Calculated properties

1. WMo<sub>3</sub>SeTe<sub>7</sub> (P3m1), Cl<sub>Te</sub> center (site 5 of 7), on 1 of 28 sublattice sites: r²SCAN+rVV10 (remark: doubtful) net spin moment of the cell 0.125 μB, largest spin moment on one atom 0.021 μB
2. bcc iron(111) surface (Im-3m), film thickness 7.4 Å: DFT (PBEsol) (remark: doubtful: it includes the strain energy of another functional's geometry) surface energy 3.10 J/m2; vs measured: Fe (bcc, Im-3m): mean surface energy = 2.1 J/m²
3. half-Heusler yttrium platinum antimonide(110) surface, film thickness 9.2 Å: DFT (PBEsol) mean distance to the nearest neighbour 2.736 Å, distance between the film's outermost nuclei 7.156 Å, shortest distance between two atoms 2.665 Å
4. rock-salt HfN (Fm-3m): SevenNet-0 (machine-learned potential) bulk modulus 280 GPa; vs measured: bulk modulus = 306 GPa (rock salt)